First-principles data

According to PET-MAD-S 1.6 (machine-learned potential), the (100) surface plane of PdNb (C2/m) (slab thickness = 4.5 Å) has a surface energy γ of 2.1 J m-2.
At the PET-OMat-S (machine-learned potential) level, the (11-20) surface plane of In2Cu2AgNi (P3m1) (slab thickness = 8.8 Å) shows a surface energy γ of 0.8 J m-2.
At the DFT (LDA) level, the (110) surface plane of Al5Pd4Mn (P4/mmm) (slab thickness = 8.5 Å) (remark: doubtful: it includes the strain energy of another functional's geometry) shows a surface energy γ of 1.8 J m-2.
At the DFT-r2SCAN level, the (10-10) surface plane of In2AgSc3 (P-3m1) (slab thickness = 4.3 Å) shows a surface energy γ of 1.3 J m-2.